DFT results

Q: What does MACE-MPA-0 (machine-learned potential) give for Cu$_{3}$Ni$_{2}$ (C2/m)?
A: The incompressibility is 150 GPa.

Q: What does MACE-MPA-0 (machine-learned potential) give for S$_{4}$Sn$_{3}$Te$_{4}$Ti (C2/m)?
A: The incompressibility is 26 GPa.

Task: estimate the DFT-PBEsol result for LiAlS2 (P3m1).
Answer: incompressibility 43 GPa

Q: What does PET-MAD-S 1.6 (machine-learned potential) give for Cl$_{6}$Cs$_{2}$HfW (P$\bar{3}$m1)?
A: The incompressibility is 24 GPa.

Q: What does SevenNet-0 (machine-learned potential) give for Al$_{2}$In$_{4}$PSb$_{5}$ (P3m1)?
A: The incompressibility is 42 GPa.

Task: estimate the PET-OMat-S (machine-learned potential) result for Al4Ga3N5As2 (R3m).
Answer: incompressibility 61 GPa

Q: What does DFT-r2SCAN give for manganese telluride (Fm$\bar{3}$m)?
A: The incompressibility is 53 GPa.
In the lab, MnTe (P63/mmc) shows a bulk modulus of 54 GPa.

Q: What does PET-OMat-S (machine-learned potential) give for face-centered cubic iridium?
A: The incompressibility is 334 GPa.
As measured, it has a bulk modulus of 365.79 GPa (298 K).

Task: estimate the GFN1-xTB (tight binding) result for In2PAs (R3m).
Answer: incompressibility 60 GPa

Q: What does DFT-PBEsol give for B2 thallium bromide?
A: The incompressibility is 27 GPa.
In the lab, it shows a bulk modulus of 22.5 GPa.

Q: What does PET-OMat-S (machine-learned potential) give for AlCoCuTi (P4mm)?
A: The incompressibility is 137 GPa.

Task: estimate the DFT-PBE result for ruthenium (Fm$\bar{3}$m).
Answer: incompressibility 306 GPa
Experiment gives Ru (P63/mmc) a bulk modulus of 310.6 GPa (single crystal, 298 K, Reuss value from single-crystal elastic constants).